Calculated properties

r2SCAN run on InAl₃P₄ in P-43m, nickel-for-indium substitution, ordered alloy (remark: this charge state isn't settled) finished: distance between Ni and its nearest neighbor P in the +1 charge state = 2.25 Å, off-center displacement of Ni (charge state +1) = 0.02 Å